Computed values

We ran HSE06-D3(BJ)//r2SCAN+rVV10 on a neutral Ge atom on Si's site in clean Si(001)-2×1, calculated in a cell of four dimers (1.18 nm² cell) (remark: r2SCAN+rVV10 missed its lab check) and found that its segregation energy from the ninth atomic layer to the sixth atomic layer (negative if favourable) is 0.00 eV.